DFT results

[PBEsol+D3] cubic CsAu (space group Pm-3m), -3.6% [001] uniaxial strain: directionally averaged hole effective mass (harmonic mean) = 0.108 m_e
[DFT-PBEsol] trigonal ScInGaN3 (space group P3m1): incompressibility = 204 GPa